| Crystal | Symmetry | Case | Method | Remark | Result |
|---|---|---|---|---|---|
| SnAgNi2 | Ama2, #40 | at 6 GPa | DFT-r2SCAN | - | longest Sn bond length in the first coordination shell 2.826 Å; ΔV/V0 -3.717 % |
| Fe2HfYCGe2 | Cm, #8 | - | DFT-r2SCAN | - | heat of formation -0.5 eV per atom |
| Pt5InGe | P4/mmm | +1.5% biaxial strain in the (001) plane, other dimensions held | r2SCAN+SOC | - | mean density of states in a window of roughly ±0.2 eV centred on EF 0.493 states/eV per atom |
| Y6ScGaN8 | P2/m | - | MACE-MPA-0 (machine-learned potential) | - | lowest q = 0 optical phonon frequency ν_opt (minus sign if imaginary) -99.99 cm⁻¹ |
| Mo2WVSe8 | Imm2, #44 | - | rev-vdW-DF2 | - | volume per atom 20 Å³ per atom |
| La4SbP2Te | P2/m, #10 | on the lattice of La4SbP2Se | DFT-r2SCAN | - | elastic-constant Debye temperature TD 281.3 K |
| GaAl2Fe6B6 | C2/m, #12 | - | DFT-PBEsol | - | mean density of states in a window of roughly ±0.4 eV centred on EF 0.498 states/eV per atom; spin polarization near EF -10.73 %; largest on-site spin moment 1.236 μ_B |
| cobalt(III) chloride | R-3, #148 | - | r2SCAN+rVV10 | - | onset of the high-absorption region (α ≥ 10/μm) 1.901 eV; reflectance R at λ = 589 nm 28.47 %; refractive index at 589 nm 3.068; imaginary refractive index (589 nm) 0.780; refractive index at 193 nm 1.250; imaginary refractive index (193 nm) 1.256 |
| Pd6TiSc | P4/mmm, #123 | +2% biaxial strain in the (001) plane | OFR2 | - | total energy per atom referenced to zero strain 6.653 meV/atom; average in-plane stress (σxx + σyy)/2 (tensile > 0) 3.874 GPa |
| Ag2Mo | Cmcm, #63 | - | PET-OMat-S (machine-learned potential) | - | lowest q = 0 optical phonon frequency ν_opt (minus sign if imaginary) -89.53 cm⁻¹ |
| PtMnO2 | R-3m | - | DFT-r2SCAN | - | volume per atom 12 Å³ per atom |
| PbAg4 | C2/m, #12 | - | DFT-r2SCAN | doubtful: the cells may differ in a second way, such as a distortion that only some of them made, so their differences needn't come from the stated change | mean density of states in a window of roughly ±0.2 eV centred on EF 0.245 states/eV per atom |
| selenium | Pm-3m, #221 | - | vdW-DF2 | - | mean density of states in a window of roughly ±0.2 eV centred on EF 0.621 states/eV per atom; average Fermi velocity 13.62 10⁵ m/s |
| LaNi4Al3 | R-3m | - | vdW-DF-C09 | doubtful: it includes the strain energy of another functional's geometry | heat of formation -0.5 eV per atom |
| Sn2Zn2SiO8 | C2/m, #12 | on the lattice of Cd2Sn2SiO8 | PBEsol+D3(BJ) | doubtful | hole conductivity effective mass (directional harmonic mean) 4.180 m_e |
| Cu7MgS5Se3 | P3m1, #156 | +1% biaxial strain in the (0001) plane | DFT-r2SCAN | - | mean density of states in a window of roughly ±0.4 eV centred on EF 0.765 states/eV per atom; total energy per atom referenced to zero strain 1.020 meV/atom; average in-plane stress (σxx + σyy)/2 (tensile > 0) 0.995 GPa |
| sulfur | P3221, #154 | +4.5% biaxial strain in the (11-20) plane, other dimensions held | r2SCAN+D3(BJ) | - | hole conductivity effective mass (directional harmonic mean) 1.341 m_e; total energy per atom referenced to zero strain 23.57 meV/atom; average in-plane stress (σxx + σyy)/2 (tensile > 0) 3.370 GPa |
| H5NCl2 | Imm2, #44 | +3.6% shear strain between [010] and [001] | r2SCAN+D3(BJ) | - | total energy per atom referenced to zero strain 0.172 meV/atom; shearing stress (τ) 0.106 GPa |
| GaCu2Fe | P4/mmm, #123 | on the lattice of FeNi2Ga | DFT-HSE06 | - | total magnetic moment per atom 0.7 μB per atom |
| Cu2CdGeS3Te | Cm | - | MACE-MPA-0 (machine-learned potential) | - | bulk modulus 55 GPa |
| Hf2V3Rh | R-3m | - | vdW-DF2 | doubtful: it includes the strain energy of another functional's geometry | heat of formation -0.3 eV per atom |
| Al5NAs2Sb2 | Cm, #8 | at 1 GPa | PBEsol+SOC | - | mean density of states in a window of roughly ±0.2 eV centred on EF 0.080 states/eV per atom |
| Cs3GeSb3 | Cm, #8 | on the lattice of Cs3PbSb3 | DFT-r2SCAN | - | mean NN distance 3.280 Å; average Ge-site bond length (3 nearest neighbors) 2.809 Å |
| GaIn5P3Sb3 | P3m1, #156 | - | MACE-MPA-0 (machine-learned potential) | - | volume per atom 30 Å³ per atom |